{"formula": "zinc-blende GaP", "sg": "F-43m", "case": "(Si_Ga + Si_Ga) complex, charge 0, Cs symmetry, local vibrational mode: the highest of 6, shared by the defect's Si and Si", "xc": "HSE06 at r2SCAN's lattice", "remark": "the structure may be metastable in r2SCAN", "harmonic wavenumber for a supercell of 64 lattice sites with single-k-point sampling [cm-1]": 526}
{"formula": "h-BN", "sg": "P63/mmc", "case": "Si on B's site, net spin 0 μB at charge +1 and 1 μB at charge 0", "xc": "r2SCAN + one-dimensional multiphonon theory with HSE06 coupling", "remark": "one vibration describes it poorly; such values missed their lab check badly, and real capture can be far faster", "direct MPE hole capture cross section at 300 K (initial charge 0) [cm²]": 3.7e-19}
{"formula": "zinc-blende ZnS(110), with one H2S for each top Zn, a third of them split into SH and H", "case": "band of the S-H stretch of weakly hydrogen-bonded SH bonded to three Zn (one mode per cell) at the reacting site after the step S-H* + HfCl4 → S-HfCl3* + HCl, 1.2 nm² cell", "xc": "DFT-PBEsol", "remark": "the product may have lower forms", "harmonic frequency [cm-1]": 2218}
{"formula": "Mg-doped wurtzite ZnS with Mg on 33.3% of cation sites", "case": "fully relaxed, single Zn32Mg16S48 SQS, single domain", "xc": "r2SCAN+rVV10", "remark": "not checked against measurements", "piezoelectric coefficient d33 [pm/V]": 4.8, "piezoelectric coefficient d31 [pm/V]": -2.6, "piezoelectric coefficient d15 [pm/V]": -6.9, "film piezoelectric modulus d33,f under substrate clamping, along c [pm/V]": 2.91}
{"formula": "(111) face of bare aluminum", "case": "ordered monolayer of the amine C4H11N (R-NH2 → RNH2*, R = butyl), 1-molecule cell, 4.84 molecules/nm²", "xc": "rev-vdW-DF2", "remark": "this kind of calculation missed its lab check", "film thickness from the topmost atom of the uncoated substrate to the topmost atom of the monolayer, ignoring hydrogen [Å]": 6.7}
{"formula": "an intermediate of the gas-phase ligand exchange Co(CH2CHCH2)(CO)3 + AlH(CH3)2 → CoH(CO)3 + Al(CH2CHCH2)(CH3)2", "case": "singlet, with both the old and the new bonds, off the path", "xc": "PW6B95-D3(BJ)//ωB97X-D3(BJ) (ωB97X-V for some structures)", "remark": "not checked against measurements", "H − H(separated reactants) at 298 K [kJ/mol]": -51.3}
{"formula": "argutite (GeO2)", "case": "Fe_Ge center, net spin moment: 3 μB for charge +1, 2 μB for charge 0", "xc": "DFT-r2SCAN", "remark": "one charge would lose its carrier to a band; such barriers missed their lab check, and real ones can be far lower", "classical activation energy for electron capture at charge +1, from the CC diagram [eV]": 1.54, "classical activation energy for hole capture at charge 0, from the CC diagram [eV]": 0.21}
{"formula": "rhombohedral Sb2Te3", "case": "Mn_i center", "xc": "DD-RSH-CAM", "remark": "this charge state isn't settled", "r_min(Mn–Te), charge state q = +2 [Å]": 2.91}
{"formula": "RhSi", "sg": "P213", "case": "B20 structure, in tension along [100], other stresses relaxed", "xc": "DFT-r2SCAN", "volumetric strain at a tensile strain of 1% [%]": 0.3, "volumetric strain at a tensile strain of 2.5% [%]": 0.8, "volumetric strain at a tensile strain of 3.8% [%]": 1.3, "volumetric strain at a tensile strain of 4.4% [%]": 1.5, "volumetric strain at a tensile strain of 5% [%]": 1.8, "volumetric strain at a tensile strain of 5.4% [%]": 2.0}
{"formula": "free-standing (101)-oriented anatase TiO2 film (I41/amd, 6 cation layers thick)", "case": "2×1 lateral cell (39 Å²), no adsorbates, 1 substitutional Ba at Ti sites and 1 V_O, dopants in the subsurface cation layer", "xc": "LDA on r2SCAN+rVV10 geometries", "remark": "the same calculation in r2SCAN+rVV10 missed its lab check", "segregation energy of Ba from the film's middle, negative if favorable [eV per Ba]": -0.519}
{"formula": "MFM capacitor at 0 V (ferroelectric: tetragonal P4mm PbTiO3 (001), both electrodes: Rh (001))", "case": "16-cation-plane film, TiO2-terminated at the bottom and PbO-terminated at the top, Rh (fcc) strained to the film in-plane lattice, sharp interfaces, single domain, polarization up toward the top electrode, plane numbering starting at the interface the polarization points away from", "xc": "r2SCAN+rVV10", "remark": "not checked against measurements", "avg. cation Bader charge, cation plane no. 1 [e]": 2.21, "avg. cation Bader charge, cation plane no. 2 [e]": 1.43, "avg. cation Bader charge, cation plane no. 3 [e]": 2.29, "avg. cation Bader charge, cation plane no. 4 [e]": 1.43, "avg. cation Bader charge, cation plane no. 5 [e]": 2.29, "avg. cation Bader charge, cation plane no. 6 [e]": 1.43}
{"formula": "hydroxylated α-Al2O3(1-102), with 4.1 terminal OH and 4.1 bridging OH per nm²", "case": "etch step *Al + *OH + HF(g) → *Al-F + H2O(g) (HF turning OH into H2O), 1.22 nm² cell", "xc": "RPBE//r2SCAN+rVV10", "remark": "not checked against measurements; a better way to the gas may need less; no saddle was found", "effective barrier (largest energy rise from an earlier to a later state along the pathway, including desorption) [eV]": 1.04}
{"formula": "a 3-atom W cluster on graphene", "case": "lowest form found, unreacted with the surface", "xc": "r2SCAN+rVV10", "remark": "this method missed its lab check", "average adatom–adatom binding energy per atom of the cluster, isolated-adatom reference (positive = attractive) [eV]": 2.76, "energy required to detach a single atom from the cluster onto the bare surface as an isolated adatom [eV]": 4.52, "energy per atom relative to the bulk metal [eV]": 5.00, "energy released per atom on forming the adsorbed cluster from free gas-phase atoms (positive if exothermic) [eV]": 3.35}
{"formula": "atomic B on the Si-terminated hexagonal MoSi2(10-11) surface", "case": "1.4 B atoms per nm², energetically preferred site", "xc": "rev-vdW-DF2", "vertical offset of B above the highest atoms of the clean substrate [Å]": 0.02, "nearest-neighbor B–Si distance [Å]": 1.93, "nearest-neighbor B–Mo distance [Å]": 2.31, "Bader charge of the boron atom [e]": -1.68}
{"formula": "IrSi", "sg": "Pnma", "case": "Pd in solid solution, element-rich limits at μi = μi(pure element) or where a vacancy formation energy reaches zero, other compounds neglected", "xc": "DFT-r2SCAN", "remark": "this method missed its lab check; this route is in doubt", "equilibrium activation energy for diffusion by the Ir vacancy mechanism, relative to its most stable site (Ir-rich limit) [eV]": 4.93, "Ir-rich equilibrium activation enthalpy of diffusion via V_Si, with its most stable site as the zero of energy [eV]": 3.98, "Si-rich equilibrium activation enthalpy of diffusion via V_Ir, with its most stable site as the zero of energy [eV]": 3.47, "equilibrium activation energy for diffusion by the Si vacancy mechanism, relative to its most stable site (Si-rich limit) [eV]": 8.37}
{"formula": "Al(C2H5) adsorbed on Al-terminated D023-ZrAl3(110)", "xc": "rev-vdW-DF2", "net atoms-in-molecules (AIM) charge of the adsorbate [e]": 0.15, "ΔΦ_ads at an area of 1.47 nm² per adsorbate [eV]": -0.09, "upper end of the adsorbate's harmonic vibrational spectrum [cm-1]": 2984}
{"formula": "Al vacancy near the SiO2/polar-Al0.25Ga0.75N interfaces", "case": "interface 1, metal-polar (0001) surface of Al0.25Ga0.75N adjoining SiO2: site 5.9 Å within Al0.25Ga0.75N, bonded to 4 N", "xc": "HISS", "remark": "one site in one model; a broken-symmetry spin state; the same calculation in HSE06 missed its lab check", "defect transition level (0/-1) above EV of Al0.25Ga0.75N [eV]": 1.51}
{"formula": "Si2Ta", "sg": "P6222", "case": "isolated 0.78 nm thick (10-11) slab, 20 atomic planes thick, silicon outermost on each side, initially 0.67 Å from the silicon plane beneath, conduction along [1-210] at 300 K", "xc": "PBEsol + non-self-consistent spin-orbit coupling on rescaled r2SCAN geometries", "remark": "not checked against measurements", "ballistic conductance per unit width at E − EF = -0.2 eV [G₀/nm]": 2.70, "ballistic conductance per unit width at E − EF = -0.1 eV [G₀/nm]": 2.19, "ballistic conductance per unit width at E − EF = +0.1 eV [G₀/nm]": 1.49, "ballistic conductance per unit width at E − EF = +0.2 eV [G₀/nm]": 1.82}
{"formula": "amorphous indium zinc oxide with an atomic In:Zn ratio of 1:1", "case": "O atom (bonded to 3 In and 1 Zn; 2.89 Å from the defect) at an O vacancy (charge +2; the missing O was bonded to 2 In and 2 Zn; nearest metals In at 2.1 Å, In at 2.2 Å, Zn at 2.4 Å, Zn at 2.7 Å and Zn at 3.3 Å)", "xc": "LAK on r2SCAN geometries", "remark": "such values missed their lab check; a learned potential made the glass", "¹⁷O NMR quadrupolar coupling parameter C_Q [MHz]": -2.12}
{"formula": "scandium-doped wurtzite Zn0.67Mg0.33O (8.33% of the cation sites) with 4.17% compensating cation vacancies", "case": "0 GPa, Zn26Mg16Sc4O48 quasirandom supercell, single configuration", "xc": "DFT-r2SCAN", "remark": "the same calculation in r2SCAN+rVV10 missed its lab check", "ε∞ (E ⊥ c)": 3.54, "high-frequency dielectric constant parallel to the c axis": 3.63}
{"formula": "Si–N bond cleavage in the silicon nitride cluster model Si(NH2)F2-NHSiH3 by two HF molecules in aqueous solution", "case": "3 more waters included explicitly, 1 mol dm⁻³ etchant with its components already associated, proceeds associatively", "xc": "r2SCAN-D4/SMD//B3LYP-D4", "remark": "this method missed its lab check; probably overstates the barrier, as another protonated group would leave first; rough, as its top isn't a saddle; ωB97M-V's Si-N barriers are far below those from measured etch rates", "Gibbs free energy of activation ΔG‡ at 25 °C for the greatest climb from the reactants or any previously reached minimum [kJ/mol]": 50.4, "per-bond log10 TST rate (rate in s⁻¹) for 1 M preassociated etchant at T = 25 °C": 4.0}
{"formula": "NiF2 (110)", "case": "reaction Ni* + F* + HCOOH(g) → Ni(HCOO)* + HF(g) at a top Ni atom (originally bonded to 5 F), 1.20 nm^2 surface supercell", "xc": "ωB97M-V//r2SCAN+rVV10", "remark": "not checked against measurements", "energy change on ligand uptake [eV]": -0.81}
{"formula": "the aqueous cleavage of the Si-O bond of Si(OH)2F-OSiH3 (a cluster model of SiO2) by water", "case": "4 further explicit waters, in pure water, associative path", "xc": "ωB97M-V/C-PCM//B3LYP-D4", "remark": "this method missed its lab check", "relative Gibbs energy of TS4 (Si-O bond breaking, 25 °C, separated reactants set to zero) [kJ/mol]": 56.7, "relative Gibbs energy of the post-reaction complex (25 °C, separated reactants as zero) [kJ/mol]": 29.9}
{"formula": "zinc-blende-type AlN alloyed with Sr and Ti at cation fractions of 4.17% and 4.17%, respectively", "case": "0 GPa, Al44Sr2Ti2N48 quasirandom supercell, single configuration", "xc": "r2SCAN+rVV10", "N effective coordination number": 3.8, "average bond length of N [Å]": 1.900}
{"formula": "first TS of aqueous H2O2-mediated Si-Si bond oxidation in the silicon model cluster Si(SiH3)(OH)2-SiH3", "case": "6 further explicit waters, etchant at 1 mol/L, multistep oxidation; at this point: Si-O forms and H transfer", "xc": "ωB97M-V/SMD//B3LYP-D4", "Wiberg bond order between the central Si and the leaving Si": 0.90, "IAO charge on the central Si atom [e]": 1.08, "IAO charge on the leaving Si [e]": 0.29, "Wiberg index of the developing Si···O bond": 0.32}
{"formula": "a-InGaZnO (In:Ga:Zn = 2:1:3)", "case": "O atom (bonded to 1 In and 2 Zn; to 1 In and 3 Zn without the defect; 3.12 Å from the defect) at an O vacancy holding one H (charge -1; as H on metal; the missing O was bonded to 2 In and 2 Zn; nearest metals In at 1.4 Å, In at 2.3 Å, Zn at 2.4 Å, Zn at 3.1 Å and Zn at 3.1 Å)", "xc": "HSE06 on r2SCAN geometries", "remark": "such values missed their lab check; a learned potential made the glass; it may ionize in a larger cell; metals trap two of the electrons, and in HSE06 such forms are almost never as stable as charge +1", "¹⁷O NMR quadrupolar coupling parameter C_Q [MHz]": 5.01}
{"formula": "a-HfO2 on a-In3GaZn2O8", "case": "In atom (bonded to 5 O at 2.05 to 2.32 Å; 2.2 Å from the defect's centre; 3.8 Å into the amorphous In3GaZn2O8 from the interface) at an O vacancy with added 2 H (charge +4; 2.1 Å into the amorphous In3GaZn2O8 from the interface) in a stack", "xc": "r2SCAN ΔSCF on HSE06 geometries", "remark": "atoms' shifts narrowly missed their lab check; one small model of the interface; includes a wider rearrangement of the stack; the passivant doesn't stay bonded at the defect", "In 3d core-level shift relative to the same atom in the defect-free structure [eV]": 1.28}
{"formula": "pristine TiN(100) after an uptake of 1.4 H atoms nm⁻²", "case": "recoil ejection of TiH from the surface, TiH with 5 Ti-N bonds to the surface given 8.95 eV of translational energy straight out along the normal, its Ti starting 1.75 Å under the highest atom, single run in a 0.71 nm² cell at 0 K", "xc": "r2SCAN molecular dynamics", "normal kinetic energy of TiH at 119.8 fs [eV]": 0.51, "normal kinetic energy of TiH at 157.3 fs [eV]": 0.35}
{"formula": "AlIr", "sg": "Pm-3m", "case": "Os_Al center", "xc": "RPBE on r2SCAN geometries", "remark": "not checked against measurements", "Os impurity formation energy, referenced to bulk Os and bulk Al [eV]": 4.53}
{"formula": "SiH2I2 adsorbed on Si-terminated PtSi(011) (b < a < c) precovered with 15.8 Si nm⁻²", "case": "cell cross-section 1.58 nm^2", "xc": "RPBE//rev-vdW-DF2", "remark": "the same calculation in rev-vdW-DF2 missed its lab check on clean surfaces; the search may have missed a lower arrangement of the layer; it binds differently on the clean surface", "ΔE_ads relative to the clean surface (positive = weaker adsorption) [eV]": -0.01}
{"formula": "C vacancy with added 2 H near the interface of SiO2 on the polar faces of 4H-SiC", "case": "3.8 Å deep in 4H-SiC, interface 1, Si-face (0001) 4H-SiC/SiO2", "xc": "DFT-r2SCAN", "remark": "one site in one model; shallow levels aren't counted", "equilibrium defect charge at EF − EV = 0, referenced to the 4H-SiC valence band [e]": 2, "thermodynamically stable charge state with the Fermi level at the 4H-SiC CBM [e]": -2}
{"formula": "gas-phase Zr(allyl)Cl3 → ZrCl3 + allyl", "xc": "CCSD(T)//ωB97X-D3(BJ)", "remark": "not checked against measurements", "bond dissociation energy at 0 K [eV]": 2.78}